DFT results

At the r2SCAN+rVV10 level, ordered SnSe₀.₂₅S₁.₇₅ [P3m1, trigonal] shows an enthalpy of formation of -0.58 eV atom⁻¹. Experiment gives Pb2Bi2Te5 (P-3m1) a formation enthalpy of -225 kJ/mol, or -0.259 eV/atom. According to PBE, Pb₂Bi₂Te₅ [Cm, monoclinic] (remark: doubtful: it includes the strain energy of another functional's geometry) has an enthalpy of formation of -0.28 eV atom⁻¹. At the PET-OMat-S (machine-learned potential) level, CoNiCu [P3m1, trigonal] shows an enthalpy of formation of 0.05 eV atom⁻¹. At the optB86b-vdW level, IrRuRh₃NiAl₆ [Fmmm, orthorhombic] (remark: doubtful: it includes the strain energy of another functional's geometry) shows an enthalpy of formation of -0.93 eV atom⁻¹. At the r²SCAN level, Sn₂CGe [P6₃mc, hexagonal] (remark: doubtful: it includes the strain energy of another functional's geometry) shows an enthalpy of formation of 0.65 eV atom⁻¹. At the PBE level, Pb₃S₂Se [Immm, orthorhombic] (remark: doubtful: it includes the strain energy of another functional's geometry) shows an enthalpy of formation of -0.55 eV atom⁻¹. According to PBE+D3(BJ), a two-dimensional (2D) nanosheet of lead(II) oxide [Pmn2₁, orthorhombic] (number of layers: 1) has an enthalpy of formation of -1.03 eV atom⁻¹. Measurements on KHS (R-3m) find a formation enthalpy of -63.31 kcal/mol. According to MACE-MPA-0 (machine-learned potential), potassium hydrosulfide [P2₁/m, monoclinic] has an enthalpy of formation of -0.83 eV atom⁻¹. At the LDA level, MgPb₇S₈ [P2/m, monoclinic] (remark: doubtful: it includes the strain energy of another functional's geometry) shows an enthalpy of formation of -0.71 eV atom⁻¹. At the SevenNet-0 (machine-learned potential) level, a two-dimensional (2D) nanosheet of Y₈Cl₇F shows an enthalpy of formation of -1.69 eV atom⁻¹. At the PBEsol level, HfZrSi₂O₈ [I4̄m2, tetragonal] (remark: doubtful: it includes the strain energy of another functional's geometry) shows an enthalpy of formation of -3.27 eV atom⁻¹. At the r²SCAN level, ordered Ga₀.₈Al₀.₂P [Imm2, orthorhombic] shows an enthalpy of formation of -0.57 eV atom⁻¹. According to MACE-MPA-0 (machine-learned potential), Ti₈C₃N [C222, orthorhombic] has an enthalpy of formation of -0.82 eV atom⁻¹. At the rev-vdW-DF2 level, Nb₃Se₂S₄ [P1, triclinic] shows an enthalpy of formation of -1.10 eV atom⁻¹. At the PET-MAD-S 1.6+D3(BJ) (machine-learned potential) level, TlGaGe2Te2 [R3m] shows an enthalpy of formation of -0.17 eV atom⁻¹. According to PBE, FeNiGe₂ [Pmn2₁, orthorhombic] (remark: doubtful: it includes the strain energy of another functional's geometry) has an enthalpy of formation of -0.17 eV atom⁻¹. At the PET-OMat-S (machine-learned potential) level, ordered Sn₀.₂₅Si₀.₇₅C [P4̄3m, cubic] shows an enthalpy of formation of 0.08 eV atom⁻¹. At the PBE level, Nb₂W₂S₅TeSe₂ [Pm, monoclinic] (remark: doubtful: it includes the strain energy of another functional's geometry) shows an enthalpy of formation of -0.78 eV atom⁻¹. At the PBE+D3(BJ) level, a two-dimensional (2D) nanosheet of Nb₂SeS₃Br₄ [Cm, monoclinic] (number of layers: 1) shows an enthalpy of formation of -0.93 eV atom⁻¹. According to rVV10, a sheet of orthorhombic GeS [Pnma] (1 layer) has an enthalpy of formation of -0.30 eV atom⁻¹. In the lab, CuGaTe2 (I-42d) shows a formation enthalpy of -168.2 kJ/mol. According to PBE, chalcopyrite copper gallium telluride has an enthalpy of formation of -0.30 eV atom⁻¹. According to PET-OMat-S (machine-learned potential), Sn₂Ge₂TeSe₃ [Cm, monoclinic] has an enthalpy of formation of -0.29 eV atom⁻¹. At the PBE level, ordered TaGa₀.₅Al₀.₅ [Pmmm, orthorhombic] (remark: doubtful: it includes the strain energy of another functional's geometry) shows an enthalpy of formation of -0.16 eV atom⁻¹. According to RPBE, Mg₂LaTaO₆ [R3̄, rhombohedral] (remark: doubtful: it includes the strain energy of another functional's geometry) has an enthalpy of formation of -2.76 eV atom⁻¹.